Computed values

low-cristobalite SiO2(101) (single-silanol coverage: 4.9 nm⁻²), band of the torsion of OH bonded to Si (mixed with the bend of OH bonded to Si; one mode per cell) at the reacting site after the step O-HfI3* + NH3 → O-HfI2(NH2)* + HI (earlier: HfI4 binds at O-H and loses I as HI), 1.6 nm² supercell | DFT (PBEsol) (remark: not checked against measurements; another conformer than in r2SCAN+rVV10; the product may have lower forms; rough, from few k-points) | I_IR per cell (in-plane, x + y) 140 km/mol